DFT results

DFT (LDA) predicts that a neutral vacancy on the gallium sublattice in GaAl$_{2}$PAs$_{2}$ in P3m1 (24-atom cell, from the pure elements) (remark: doubtful: it includes the strain energy of another functional's geometry) has a defect formation energy of 3.67 eV.

DFT-PBE predicts that neutral antisite silicon on the nickel sublattice (site 3 of 3) in VCo$_{4}$Ni$_{3}$Si$_{4}$ in Pm (24-atom cell, from the pure elements) (remark: doubtful: it includes the strain energy of another functional's geometry) has a defect formation energy of 0.57 eV.

DFT (LDA) predicts that neutral hydrogen at an interstitial site in t-Te (27-atom cell, from the pure elements) has a defect formation energy of 1.12 eV.

SevenNet-l3i5 (machine-learned potential) predicts that a neutral Cl vacancy (site 1 of 3) in Na6Cl5Br in C2/m (36-atom cell, from the pure elements) has a defect formation energy of 2.34 eV.